DFT results

Tl2Ba2CuO6 [I4/mmm] was studied in DFT (LDA), where its magnetic moment equals 0.0 μB/atom.
AgLiZnS2 [I-4m2] (on the lattice of KLiZnS2) was studied in HSE06@PBE, where its computed band gap equals 1.3 eV.
Within TPSS, Hf2ZrCN [R3m, rhombohedral] is found to have a formation enthalpy of -1.2 eV per atom.
Within DFT-r2SCAN, SnSi2CGe2 [P3m1, trigonal] (uniaxially strained by -1% along [0001]) is found to have an E_strain of 1.307 meV atom⁻¹ and an axial stress under uniaxial loading (tensile positive) of -2.075 GPa.
Within optB88-vdW, W2MoSi6 (tungsten molybdenum silicide) [C222, orthorhombic] (uniaxially strained by -1% along [001]) is found to have an E_strain of 1.373 meV atom⁻¹ and an axial stress under uniaxial loading (tensile positive) of -3.227 GPa.
Within DFT (LDA), Fe2Co3Ni intermetallic [P3m1, trigonal] (+1.5% isotropic strain within the (11-20) plane) is found to have a magnetic moment of 1.8 μB/atom.
Within DFT-PBE, PdNi intermetallic [R-3m, rhombohedral] (uniaxially strained by -1% along [11-20]) is found to have a strain averaged over the two transverse directions of 0.316 %.
Within DFT (LDA), Li6O2ClBr [P4/mmm] (-1% biaxial strain in the (001) plane) is found to have a lowest optical phonon frequency at Γ (imaginary shown as negative) of 120.6 cm^-1.